Formula, System, Method, Remark, "Highest zone-center optical phonon (40-atom cell, no LO-TO splitting) [cm-1]"
perovskite CaTiO3 with 4 Ba for Ca and 4 Zr for Ti in 8 formula units, "one quasi-random cell, stress-free, space group P1", GGA-PBEsol, not checked against measurements, 795